Compound & Space group & Functional & Remark & Enthalpy of mixing ΔH_mix from the Immm end members Al3PAs2 and Ga3PAs2 [meV/atom] \\
\hline
monoclinic AlGa2PAs2 & C2/m & GFN1-xTB (tight binding) & - & -32.97 \\
monoclinic AlGa5P2As4 & C2/m & r2SCAN & doubtful: the cell and its end members may not have kept one structure & 5.900 \\